LuGe in No. 63, (010) face by DFT (PBE) => surface energy 1.03 J/m²